formula, case, theory, imaginary frequency magnitude [cm-1], Mo–C distance for the extra bond between the two reactants [angstrom], Mayer bond order of the additional Mo–C bond between the two reactants, Hirshfeld charge of the first reactant fragment [e]
transition state of the gas-phase reaction MoH2Cp2 + Si(OCH3)(OSiH3)3 → MoH(OSi(OSiH3)3)Cp2 + CH4, "singlet path, step 1 of 2; second reactant: a molecular model of a methoxy group; surface modeled: silica", ωB97X-D3(BJ), 1126, 3.22, 0.15, 0.31